First-principles data

Calculations on BaS (barium sulphide) [P6_3/mmc] (+1.6% [1-100] uniaxial strain) with PBEsol yield a lattice constant a of 4.421 Å, a lattice constant c of 7.664 Å, a density of 4.387 g/cm³, a mean distance to the nearest neighbour of 3.177 Å, a shortest distance from S to its first shell of neighbours of 3.177 Å and a longest distance from S to its first shell of neighbours of 3.186 Å. Measurements on unstrained BaS (cubic, Fm-3m) find a density of 4.25 g/cm³ (298 K). Calculations on ordered Ba0.5Sr0.5ZrO3 [P4/mmm] ((001) in-plane biaxial strain of +3.6%) with PBEsol yield a lattice constant a of 6.099 Å, a lattice constant c of 4.097 Å, a density of 5.485 g/cm³, a mean distance to the nearest neighbour of 2.277 Å, a shortest distance from Zr to its first shell of neighbours of 2.048 Å and a longest distance from Zr to its first shell of neighbours of 2.156 Å. Calculations on Sr2CaRu3O9 [Cmmm] with LDA yield a lattice constant a of 5.441 Å, a lattice constant b of 16.30 Å, a lattice constant c of 3.885 Å, a density of 6.388 g/cm³ and a mean distance to the nearest neighbour of 2.071 Å. With PBEsol, we obtain for WMoN2 [P-6m2] (-2.4% biaxial strain in the (0001) plane) a lattice constant a of 2.764 Å, a lattice constant c of 23.13 Å, a density of 13.36 g/cm³, a mean distance to the nearest neighbour of 2.147 Å, a shortest distance from N to its first shell of neighbours of 2.137 Å and a longest distance from N to its first shell of neighbours of 2.169 Å. Calculations on ordered GeSe0.5Te0.5 [Pmn2_1] with r2SCAN+rVV10 yield a lattice constant a of 3.972 Å, a lattice constant b of 11.32 Å, a lattice constant c of 4.639 Å, a density of 5.604 g/cm³ and a mean distance to the nearest neighbour of 2.640 Å. Calculations on W2MoReSe8 [P3m1] (pressure: 4 GPa) with PBE+D3(BJ) yield a lattice constant a of 3.225 Å, a lattice constant c of 24.58 Å, a density of 9.613 g/cm³ and a mean distance to the nearest neighbour of 2.515 Å. With r2SCAN+D3(BJ), we obtain for AlB5N6 [P-62m] a lattice constant a of 4.513 Å, a lattice constant c of 6.441 Å, a density of 2.413 g/cm³ and a mean distance to the nearest neighbour of 1.483 Å. Calculations on InGaAlN3 [P3m1] with PBE yield a lattice constant a of 3.297 Å, a lattice constant c of 16.23 Å, a density of 5.511 g/cm³, a mean distance to the nearest neighbour of 1.965 Å, a shortest distance from In to its first shell of neighbours of 2.096 Å and a longest distance from In to its first shell of neighbours of 2.203 Å. Calculations on V2STe2 [P3m1] with PBE yield a lattice constant a of 3.818 Å, a lattice constant c of 8.856 Å, a density of 5.781 g/cm³, a mean distance to the nearest neighbour of 2.523 Å, a shortest distance from V to its first shell of neighbours of 2.204 Å and a longest distance from V to its first shell of neighbours of 2.735 Å. With PBEsol, we obtain for Sn3PtS8 [R-3m] a lattice constant a of 7.307 Å, a lattice constant c of 17.54 Å, a density of 4.961 g/cm³, a mean distance to the nearest neighbour of 2.462 Å, a shortest distance from Pt to its first shell of neighbours of 2.383 Å and a longest distance from Pt to its first shell of neighbours of 2.383 Å. With PBEsol, we obtain for TaHf4C2N3 [R-3m] ((0001) in-plane biaxial strain of +1.6%) a lattice constant a of 3.239 Å, a lattice constant c of 38.46 Å, a density of 13.70 g/cm³, a mean distance to the nearest neighbour of 2.256 Å, a shortest distance from N to its first shell of neighbours of 2.253 Å and a longest distance from N to its first shell of neighbours of 2.310 Å. With PBEsol, we obtain for W2NbMoGe2Si6 [Pm] (-2% biaxial strain in the (001) plane) a lattice constant a of 6.357 Å, a lattice constant b of 3.170 Å, a lattice constant c of 8.073 Å, a density of 8.883 g/cm³, a mean distance to the nearest neighbour of 2.592 Å and a shortest distance from W to its first shell of neighbours of 2.580 Å.